Calculated properties

With PBEsol, we obtain for Ta3NbN4O4 (Cm) (remark: doubtful) a conduction-band effective mass of 0.88 m_0. With PBE+D3(BJ), we obtain for GaAl4AsP4 (I-4) (remark: doubtful) a conduction-band effective mass of 0.33 m_0. Calculations on ordered In0.5Ga0.5S (R3m) with revPBE+D3(BJ) yield a conduction-band effective mass of 0.17 m_0. With PBE+D3(BJ), we obtain for CuAgAl2Se4 (I-4) a conduction-band effective mass of 0.13 m_0. With LDA, we obtain for SnGeSi10 (Cm) a conduction-band effective mass of 0.25 m_0. Calculations on rhombohedral Bi2Te3 (R-3m) with r2SCAN+D3(BJ) yield a conduction-band effective mass of 0.12 m_0. Experimentally, it has an electron mass of 0.58 m_e (tetradymite, density-of-states). Calculations on HgGaAlO4 (R3m) with PBEsol yield a conduction-band effective mass of 0.18 m_0. Calculations on Al7Ga2P3As6 (Cm) with PBE+D3 (remark: doubtful) yield a conduction-band effective mass of 0.32 m_0.